Compound	Space group	Case	Method	Result
Mn2Mg2S3Se	Cm, #8	+3% uniaxial strain along [001]	PBEsol	cell volume per atom 22.2 Å³/atom
MgNi7	Fm-3m, #225	+1% biaxial strain in the (001) plane, other dimensions held	PET-OMat-S (machine-learned potential)	strain-induced change in total energy 2.523 meV/atom; mean biaxial stress (tension positive) 3.500 GPa